| compound | symmetry | case | functional | remark | formation energy with the Fermi level at midgap [eV] | stable charge state q at midgap EF [e] |
|---|---|---|---|---|---|---|
| B4C | Cm | As on C's site, on the 2a site with 6 B neighbours at a mean 1.74 Å, with the pure elements as reservoirs | r2SCAN with HSE06 band edges | not converged with the cell's size; not checked against measurements | 3.02 | 1 |
| hexagonal BN | - | B-site Zn, using elemental reference phases for the atomic chemical potentials | r2SCAN+rVV10 with HSE06 band edges | not converged with the cell's size; not checked against measurements | 6.19 | -1 |
| tetragonal TiBaO3 | - | interstitial N atom, using elemental reference phases for the atomic chemical potentials | r2SCAN with HSE06 band edges | the perfect host is probably unstable at 0 K; a lower state may be missing; not checked against measurements | 4.31 | 2 |
| wurtzite ZnO | - | interstitial P atom, using elemental reference phases for the atomic chemical potentials | r2SCAN with HSE06 band edges | a lower state may be missing; an unsure finite-size correction; the guest may have taken a host atom's site; not checked against measurements | -0.41 | 5 |